First-principles data

1. entrance-channel complex of the gas-phase WOF₄ + SiH₂I₂ → WOF₃I + SiH₂FI exchange reaction, singlet: PW6B95-D3(BJ)//ωB97X-D3(BJ) (remark: not checked against measurements) enthalpy at 298 K relative to the separated reactants -28.8 kJ/mol
2. surface-fluorinated monoclinic HfO₂(1̄11) (F areal density 18.3 nm⁻²), recoil ejection of O from the surface, kick 50° from the outward normal at a random open azimuth to the O atom, which has 3 O-Hf bonds to the surface and lies 1.84 Å below the highest atom, 1.31 nm² cell at 0 K: r²SCAN+rVV10 on r²SCAN geometries (remark: not checked against measurements) frozen-atom removal energy (to take neutral O far away with every atom frozen) 10.01 eV
3. monoclinic Ga₂O₃, Ag(Ga) center, charge -1, spin 1/2, on the Ga site with 6 O at a mean 2.00 Å, about C1 symmetry, nucleus: Ag with 6 O at 2.08 to 2.41 Å, part of the defect and with the most spin: r²SCAN on HSE06 geometries net spin on the atom (in its Voronoi cell) 0.511 electrons
4. SiHCl3 adsorbed on Si-terminated CoSi2(111) precovered with 1.8 PF3 per nm², 1.12 nm² cell: r²SCAN+rVV10//rev-vdW-DF2 (remark: the same calculation in rev-vdW-DF2 missed its lab check on clean surfaces) adsorption energy (negative if bound) -0.49 eV, change in adsorption energy from the clean surface (positive if weaker) -0.09 eV